Simulation summary

[ωB97X-D3(BJ)] gaseous SnMe2(vinyl)⁻, singlet, anion of: dimethyl(vinyl)tin: net atomic charge of tin in the Hirshfeld scheme = -0.03 e, Hirshfeld charge q(CH3) of each methyl ligand = -0.30 e, Hirshfeld charge on the vinyl group = -0.36 e
[r2SCAN on HSE06 geometries] alpha-Al₂O₃, complex of aluminum-site magnesium and hydrogen in an interstitial position (Mg_{Al}–Hᵢ), charge -1, spin 1/2, about C3 symmetry, nucleus: Mg with 1 H at 1.90 Å and 6 O at 1.99 to 2.07 Å, part of the defect, 1.9 Å from the atom with the most spin (remark: this charge is never the stable one): e²qQ/h for ²⁵Mg = 0.37 MHz, net unpaired spin inside the atomic Voronoi polyhedron = 0.005 electrons
[transition-state theory on HSE06-D3(BJ)//r2SCAN+rVV10] amorphous SiO₂ with 4.1×10¹⁴ OH/cm², trimethylindium adsorbed, 1.45 nm² supercell (remark: not checked against measurements; one patch of a glass that a learned potential made; the slab has a lower form): Arrhenius desorption activation energy of the intact molecule at 250 °C = 0.68 eV, log10 of the molecular desorption rate constant in s⁻¹ at 150 °C = 9.8, log10 of the molecular desorption rate constant in s⁻¹ at 250 °C = 11.4, log10 of the molecular desorption rate constant in s⁻¹ at 350 °C = 12.4, log10 of the molecular desorption rate constant in s⁻¹ at 450 °C = 13.2
[PBEsol ΔSCF on r2SCAN+rVV10 geometries] F-terminated Si(100)-(2×1) (one F per dimer atom), C atom (in C7H5CoO2; bonded to O and Co, and to Si of the surface) of reacted CoCp(CO)2 (inserted into a surface Si-Si bond), surface coverage 0.85 nm⁻² (remark: not checked against measurements; other products may be lower): core-level C 1s binding-energy shift (relative to C bonded to O and Co in gaseous CoCp(CO)2) = -1.98 eV
[harmonic transition-state theory on RPBE//rev-vdW-DF2] the reaction TiCp2* + H* → Ti(Cp)* + CpH* on N/Ti-terminated TiN(100) (remark: the saddle is only one stage's, and another may be higher; DFT didn't follow the whole path): log10 of the forward rate constant in s⁻¹ at 200 °C, per site at unit coverages = 1.2, log10 of the forward rate constant in s⁻¹ at 300 °C, per site at unit coverages = 3.2, log10 of the forward rate constant in s⁻¹ at 400 °C, per site at unit coverages = 4.6, log10(k_rev/s⁻¹) at 300 °C, per site at unit coverages = 3.4
[DD-r2SCAN + one-dimensional multiphonon theory with HSE06 coupling] β-Si3N4 (P63/m), interstitial Ag, net spin 0 μB at charge +1 and 1 μB at charge 0 (remark: from an extrapolated curve; other routes probably dominate; such values missed their lab check badly, and real capture can be far faster): direct multiphonon electron capture cross-section at 300 K, charge state +1 = 1.3e-16 cm²
[r2SCAN+rVV10 with PBEsol's Born charges and ε∞] SrTiO₃ perovskite (1 Ca_Ti + 1 O vacancy per 8 f.u.), stress-free P1 cell, most stable ordering found, pseudocubic frame with a ≤ b ≤ c, single-domain state at 0 K, strain held fixed (remark: this method missed its lab check; seems to include a switch that may be irreversible; the cell is polar, so this may be a frozen ferroelectric's response; omits the quantum motion that keeps real SrTiO3 non-polar): differential permittivity along b averaged over fields from −1 to +1 MV/cm = 204, change in b-axis polarization from 0 to 1 MV/cm, for the stiffer sign of the field = 7.19 μC/cm², energy stored per unit volume in a 1 MV/cm field along the stiffer of the ±b directions = 3.08 J/cm³, induced polarisation along the b axis at 1 MV/cm (softer polarity) = 28.72 μC/cm², charged energy density for a b-axis field of 1 MV/cm with the dielectrically softer polarity = 5.20 J/cm³
[transition-state theory on rev-vdW-DF2//r2SCAN+rVV10] otherwise H-passivated Si(001)-2×1 surface with rebonded SB steps, reaction SiH4(g) → SiH3* + H* (dissociative adsorption) at two neighbouring rebonded atoms at a step's foot (bare Ge and bare Ge), 4.73 nm² surface cell (remark: r2SCAN+rVV10 missed its lab check on barriers): log10 of the rate coefficient in s⁻¹ for crossing the barrier out of the adsorbed state at 1000 °C = 11.4
[detailed balance with unit sticking on r2SCAN+rVV10//rev-vdW-DF2] Al(iPr-amd)(C2H5)2 adsorbed on Al-terminated θ-CuAl2(001), iPr-amd: N,N'-diisopropylacetamidinate (remark: the same calculation in rev-vdW-DF2 missed its lab check on binding energies): log10 k_des (s⁻¹) at 200 °C = 10.4, log10 k_des (s⁻¹) at 300 °C = 12.5, log10 k_des (s⁻¹) at 400 °C = 13.9
[DFT (r2SCAN)] amorphous oxide with a metal composition of In:Ga:Zn = 3:1:2, O atom (bonded to 1 In and 3 Zn at 1.99 to 2.07 Å), melt-quench model no. 3, without defects (remark: such values missed their lab check; a learned potential made the glass): electric quadrupole coupling constant C_Q of the O-17 nucleus = -1.64 MHz, quadrupolar asymmetry parameter η_Q = 0.62
[hybrid DFT (HSE06)] oxygen vacancy in amorphous gallium–zinc oxide (Ga:Zn atomic ratio 1:1), site-averaged (5 sites), O site coordinated by 1 Ga + 3 Zn (remark: a learned potential made the glass; not checked against measurements): E_m,min for one vacancy hop, q = +2 = 0.83 eV
[RPBE//rev-vdW-DF2] CHCCCH adsorbed on the Ru (101̄5) facet (remark: the same calculation in rev-vdW-DF2 missed its lab check on binding energies): harmonic Gibbs free energy of adsorption at 10 Pa and 200 °C = -2.34 eV, harmonic Gibbs free energy of adsorption at 10 Pa and 300 °C = -2.05 eV, harmonic Gibbs free energy of adsorption at 10 Pa and 400 °C = -1.77 eV
[PBEsol on r2SCAN geometries] CdSe (P6₃mc), prismatic SF lying in the (112̄0) plane, R = 1/2[11̄01] (remark: not checked against measurements): fault energy per unit area = 210 mJ/m²
[r2SCAN+rVV10] clean Pt(111) surface, HfCl4 adsorbed on a full inhibitor layer of butanethiol (bound by BuSH → C4H9S* + ½ H2; 5.4 per nm²), 1.67 nm² supercell (remark: not checked against measurements): energy of molecular adsorption, with negative values meaning bound = -0.39 eV
[transition-state theory on r2SCAN+rVV10] clean Si(001)-(2×1) with one subsurface C atom just below the reaction site, reaction PH3(g) → PH2* + H* (dissociative adsorption) at the two atoms of one dimer (bare Si and bare Si), 2.36 nm² surface cell (remark: this method missed its lab check on barriers; the adsorbed state is at another site): log10 of the rate coefficient in s⁻¹ for crossing the barrier out of the adsorbed state at 400 °C = 7.5, log10 of the rate coefficient in s⁻¹ for crossing the barrier out of the adsorbed state at 600 °C = 8.6, log10 of the rate coefficient in s⁻¹ for crossing the barrier out of the adsorbed state at 800 °C = 9.2, log10 of the rate coefficient in s⁻¹ for crossing the barrier out of the adsorbed state at 1000 °C = 9.7
[hybrid DFT (HSE06)] cubic InP (F4̄3m), hydrogen in an interstitial position (Hᵢ), spin magnetic moments of 1 and 0 μB in charge states 0 and -1, respectively, metastable in charge state 0 (remark: one charge is never the lowest (negative U)): acceptor ionization energy (0/−) = 0.53 eV, (0/−) charge transition level below the CBM = 0.82 eV